Calculated properties

[r²SCAN] amorphous Zr62Ni38 (remark: a learned potential made the glass; not converged): thermoelectric power (TEP) at 300 K = 1.7 μV/K
[r²SCAN] amorphous Ni64Al20P16 (remark: a learned potential made the glass; not converged): thermoelectric power (TEP) at 300 K = 3.9 μV/K